Simulation summary

- MnAlN2 (space group I-42d): r²SCAN density 4.18 g/cm³, energy above competing phases 189 meV/atom, cohesive energy 5.02 eV/atom
- silica (SiO2) (space group C2/m): r2SCAN+rVV10 density 2.28 g/cm³, energy above competing phases 39 meV/atom, cohesive energy 6.52 eV/atom [lab value: SiO2 (hexagonal): density 2650 kg/m³, or 2.65 g/cm³ (298 K); SiO2 (phase not stated): cohesive energy 433 kcal/mol, or 6.26 eV per atom]